Calculated properties

| Crystal | Symmetry | Case | Method | Remark | Energy of substitution [eV] |
|---|---|---|---|---|---|
| cubic ReO3 | Pm-3m, #221 | N_O defect, 1 out of 24 | DFT-PBE | doubtful: it includes the strain energy of another functional's geometry | 2.74 |